With r2SCAN+rVV10, we obtain for the reaction O-H* + Ti(OEt)4 → O-Ti(OEt)3* + EtOH (first ligand exchange) on α-cristobalite SiO2(101) with 4.9 single silanols per nm² (1.63 nm² cell) (remark: not checked against measurements) an E(pre-reaction complex) − E(surface) − E(gas-phase reactant) of -1.49 eV, a reaction energy with reactants and products at infinite separation of -0.96 eV, a ΔE_rxn (separated reactants → separated products, best site found) of -1.12 eV, an energy of reaction with all products still adsorbed, relative to the isolated reactants of -1.76 eV and a ΔE for desorption of the volatile product of 0.80 eV.